r2SCAN+D3(BJ) predicts that Cd4S2SeTe (P3m1) (P3m1 order with 10% unlike pairs) (remark: doubtful: it includes the strain energy of another functional's geometry) has a ΔEf of -0.7 eV per atom.
PBEsol predicts that FeNi2Pt (No. 47) has a ΔEf of -0.1 eV per atom.
MACE-MPA-0 (machine-learned potential) gives VSnTe4 (No. 156) (remark: doubtful: it includes the strain energy of another functional's geometry) a ΔEf of -0.1 eV per atom.
PBE gives ordered HgS0.5Se0.5 (No. 156) (remark: doubtful) a ΔEf of -0.2 eV per atom.
SevenNet-l3i5 (machine-learned potential) predicts that LiSbOS (No. 160) has a ΔEf of -0.9 eV per atom.
PBE gives Ba2LaNbO6 (No. 12) a ΔEf of -3.0 eV per atom.
AM05 predicts that ordered TiSi0.5Ge0.5 (No. 47) (remark: doubtful: it includes the strain energy of another functional's geometry) has a ΔEf of -0.6 eV per atom.
PBE+U gives CuMnHf2F11 (No. 12) a ΔEf of -3.5 eV per atom.
PET-OMat-S (machine-learned potential) gives MnZnCo4S8 (No. 216) a ΔEf of -0.5 eV per atom.
PBEsol+D3 gives Ag3Cu3N2 (No. 115) (remark: doubtful: it includes the strain energy of another functional's geometry) a ΔEf of 0.6 eV per atom.
MACE-MPA-0 (machine-learned potential) gives SrPbGe2O6 (No. 123) a ΔEf of -1.9 eV per atom.
RPBE predicts that AgVTe2 (R-3m) (remark: not the ground state; doubtful: it includes the strain energy of another functional's geometry) has a ΔEf of -0.1 eV per atom.
LAK gives Pb2SnS2Se (P3m1) (remark: doubtful: it includes the strain energy of another functional's geometry) a ΔEf of -0.6 eV per atom.
LDA gives Mo2SSe2Te (P3m1) a ΔEf of -0.7 eV per atom.
PBEsol gives a sheet of CuSnO2 a ΔEf of -0.9 eV per atom.
PET-OMat-S (machine-learned potential) gives Si5C3 (No. 215) a ΔEf of 0.1 eV per atom.